Simulation summary

G0W0@ωB97X-D3(BJ)//ωB97X-D3(BJ) run on gaseous Ge(SH)4, name: tetrakis(sulfanyl)germane finished: binding energy of occupied level 1, counted from the highest, with levels of like energy grouped = 9.7 eV, binding energy of occupied level 2, counted from the highest, with levels of like energy grouped = 10.1 eV, binding energy of occupied level 3, counted from the highest, with levels of like energy grouped = 10.5 eV, binding energy of occupied level 4, counted from the highest, with levels of like energy grouped = 11.4 eV, binding energy of occupied level 5, counted from the highest, with levels of like energy grouped = 12.4 eV, binding energy of occupied level 6, counted from the highest, with levels of like energy grouped = 13.9 eV